| Compound | Space group | Case | Functional | Remark | Energy per atom referenced to the R3 atomic arrangement [meV per atom] |
|---|---|---|---|---|---|
| Li2SiWO6 | R-3 | R-3 order with 0% unlike pairs | DFT-PBEsol | - | 169.9 |
| SnZrTiS6 | #148 | R-3 order with 100% unlike pairs | DFT (LDA) | doubtful: it includes the strain energy of another functional's geometry | -0.019 |
| SnTiHfS6 | #148 | R-3 order with 0% unlike pairs | rev-vdW-DF2 | - | 4.496 |
| In3ScS6 | #155 | R32 order with 50% unlike pairs | HSE12s | doubtful: it includes the strain energy of another functional's geometry | 3.433 |